Simulation summary

| Formula | Space group | System | Method | Total magnetic moment per atom [μ_B/atom] |
|---|---|---|---|---|
| YTiF6 | Fm-3m | +0.5% biaxial strain in the (110) plane | WC | 0.1 |